Computed values

crystal  system  functional  ²⁷Al quadrupolar coupling constant [MHz]  ηQ  ∫(ρ↑ − ρ↓) dV over the atom's Voronoi cell [electrons]
alpha-Al2O3  V_Al, charge -2, spin 1/2, about C1 symmetry, nucleus: Al with 6 O at 1.91 to 1.93 Å, part of the defect, 3.76 Å from the atom with the most spin  HSE  3.77  0.12  0.000